Computed values

[GGA-PBEsol] Y-doped rocksalt GaN with 4.17% of the cation sites substituted, stress-free, one quasi-random Ga46Y2N48 cell (remark: the same calculation in HSE06 missed its lab check): calculated band gap (counting any defect levels) = 0.43 eV